CoNiGeSi in Pmc21, orthorhombic by SevenNet-l3i5 (machine-learned potential) => bulk modulus K 167 GPa
delafossite PdCoO2(11-20) in R-3m, rhombohedral, film 4.3 angstroms in thickness by PBE => density of states within about 0.2 eV of the Fermi energy 0.888 states/eV per atom
ε-Fe3Ge(0001), film 6.2 angstroms in thickness by LDA => computed band gap 0.00 eV
kalsilite (KAlSiO4) in P63, hexagonal, Si-site Sb (SbSi), 1/6 substitution by WC => net magnetic moment of the simulation cell (spin only) 1 Bohr magnetons, largest local magnetic moment (spin contribution) 0.156 Bohr magnetons